Ta2W3Si10 (space group C2/m), (401) surface
functional: DFT-r2SCAN
work function: 4.39 eV

Cs₃CuSn₄ intermetallic (space group Pmmn)
functional: DFT-HSE06
formation energy: -0.27 eV per atom

Ba₄CrHfMo₂O₁₂ (space group R-3m)
functional: DFT-r2SCAN
largest atomic moment: 2.26 μB
magnetisation: 0.00 T
size of the spin polarisation at Fermi level: 100 %

InAlSe₃ (indium aluminum selenide) (space group Cmc2₁)
functional: DD-r²SCANH with spin-orbit coupling
computed band gap: 2.12 eV

Hg₂I₂Mg₂Te₃ (space group P-3m1)
functional: DFT-HSE06
remark: without spin-orbit coupling
computed band gap: 0.26 eV

Dy₄HfMo₃O₁₄ (dysprosium hafnium molybdenum oxide) (space group R-3)
functional: r²SCAN+U
bulk modulus: 196 GPa

MgHgZnP₂ (magnesium mercury zinc phosphide) (space group I4₁/acd), (101) face
functional: DFT-r2SCAN
remark: may be polar
surface energy: 0.62 J/m²

Ag₂Ru₃STe₆ (space group Pm)
functional: DFT-r2SCAN
volume: 22.2 Å³ per atom

B₄Ba₃Be₄O₂₁Si₄ (space group Pc)
functional: DFT-r2SCAN
bulk modulus: 115 GPa

AgAsGa₂P₄ (space group I-42m)
functional: HSE06+D3
computed least direct gap: 1.84 eV
computed band gap with spin-orbit coupling: 1.45 eV
density: 4.64 g/cm³
energy above competing phases: 153 meV/atom

4H-tin disulfide
functional: r²SCAN+rVV10
bulk modulus: 36 GPa
experiment: SnS2 (berndtite, P-3m1): bulk modulus = 29 GPa (single crystal, linear P-V fit to 5 GPa, static compression)

FeAlN2 (space group P-4m2)
functional: DFT-HSE06
computed least direct gap: 3.43 eV

FGe₄Na₅O₁₆Pr₄ (space group I-4)
functional: r²SCAN, Reuss's bound at 300 K
Reuss bulk modulus at 300 K by r2SCAN: 83.9 GPa

LiPd3H4 (space group I4/mmm), (112) surface
functional: DFT-r2SCAN
surface energy: 0.59 J/m²

Co₅Pt₄ intermetallic (space group I4/mmm)
functional: DFT-r2SCAN
volume: 13.0 Å³ per atom

AsGeH (space group P3m1)
functional: r²SCAN+rVV10 with independent particles and HSE06's gap, at long wavelengths
long-wave birefringence by independent particles: 0.568
long-wave refractive index by independent particles: 2.73